Simulation summary

ScVPt6 [Fm-3m] was studied in r2SCAN, where its max. atomic moment equals 1.67 μB, its saturation magnetization equals 0.11 T, its magnitude of the spin polarization at the Fermi level equals 43 % and its min(E_non-FM) − EFM equals 64.7 meV per magnetic atom.